When a nanosheet of ordered In$_{0.5}$Ga$_{0.5}$Se$_{0.5}$Te$_{0.5}$ (Cm, no. 8) (1 layer) is calculated with PET-MAD-S 1.6+D3(BJ) (machine-learned potential), the formation energy is -0.47 eV per atom.